Computed values

Formula & Space group & System & Functional & Remark & Theoretical band gap [eV] & experiment \\
\hline
lanthanum palladium gallium silicide (LaPdGa$_2$Si) & I4mm, #107 & - & rev-vdW-DF2 & - & 0.00 & - \\
Ge4SF6 & R3 & at 1.5 GPa & HSE06+D3(BJ) & - & 3.87 & - \\
indium manganese gallium fluoride (InMnGaF$_6$) & P312, #149 & -1.5% biaxial strain in the (0001) plane & mTASK & - & 5.34 & - \\
Mg$_2$LiNaB$_2$N$_4$ & C222, #21 & - & HSE & - & 3.39 & - \\
Ta2WCo & Fm-3m & - & mBEEF & - & 0.00 & - \\
Re$_3$Se$_4$Te$_2$ & P$\bar{3}$m1, #164 & - & HSE & - & 0.00 & - \\
InAl6P7 & R3m & - & HSE & - & 1.69 & - \\
V3MoRu2 & P4/mmm & - & HSE & - & 0.00 & - \\
barium zinc oxide (BaZnO$_2$) & Cmcm, #63 & at 15 GPa & PBE0-1/3 & - & 5.78 & - \\
ZrHf$_2$Mo intermetallic & P4/mmm, #123 & on the lattice of ZrTi2Mo & HSE & - & 0.00 & - \\
BaCu2GaGe & I-4m2 & - & HSE & - & 0.00 & - \\
Al2AsSb & P3m1 & -1% biaxial strain in the (0001) plane & TM & - & 0.64 & - \\
Zn$_2$CdSTe$_2$ & I$\bar{4}$m2, #119 & +3% uniaxial strain along [001], other dimensions held & r²SCAN & - & 1.13 & - \\
In3GaP3Sb & R3m & +3% uniaxial strain along [1-100], other dimensions held & LDA & - & 0.00 & - \\
Na2Ga2OSe3 & C2 & -0.5% uniaxial strain along [010] & GGA-PBEsol & - & 1.69 & - \\
Mg$_7$Se$_2$Te$_5$ & R3m, #160 & +5.4% shear strain between [11-20] and [0001] & mBJ & - & 2.90 & - \\
Sr$_2$Au intermetallic & I4/mmm, #139 & - & rMS-RPBEl & - & 0.00 & - \\
Hf$_2$RhAl$_3$ intermetallic & R$\bar{3}$m, #166 & - & SCAN & - & 0.00 & - \\
barium strontium gallium silicide (BaSr$_3$Ga$_4$Si$_4$) & P$\bar{6}$m2, #187 & - & LDA & - & 0.00 & - \\
YAsS$_2$ & Cm, #8 & - & HSE & - & 1.76 & - \\
lead cadmium telluride (Pb$_3$CdTe$_4$) & P4/mmm, #123 & - & HSE & doubtful: so small a gap may close between the k-points & 0.09 & - \\
Nb2CN & P3m1 & - & PBEsol+DMFT & - & 0.00 & - \\
barium calcium molybdenum oxide (BaCaMo$_4$O$_8$) & Amm2, #38 & +3.6% uniaxial strain along [001] & HSE & - & 0.00 & - \\
LiCaAs & P-6m2 & - & SCAN & - & 0.62 & - \\
RuRh$_3$Al$_4$ intermetallic & P4/mmm, #123 & on the lattice of RuCo3Al4 & GGA-PBEsol & - & 0.00 & - \\
CdAgCuGeS$_3$Se & P1, #1 & - & HSE & - & 1.35 & - \\
ScAsO$_4$ & I4$_1$/a, #88 & - & GGA-PBEsol & - & 3.50 & - \\
InHOSe & P2$_1$/m, #11 & on the lattice of LuHOSe & HSE & - & 0.65 & - \\
calcium iron cobalt phosphide (CaFeCoP$_2$) & I$\bar{4}$m2, #119 & on the lattice of BaFeCoP2 & HSE & - & 0.00 & - \\
mercury selenide (HgSe) & P3$_2$21, #154 & -2.25% uniaxial strain along [1-100], other dimensions held & HSE & - & 1.99 & unstrained HgSe (F-43m): band gap 0.0 eV (zero-gap material) \\
BaZrAg intermetallic & P4/nmm, #129 & - & HSE & - & 0.00 & - \\
calcium silver aluminum sulfide (Ca$_2$AgAlS$_4$) & I$\bar{4}$2m, #121 & - & HSE & - & 3.00 & - \\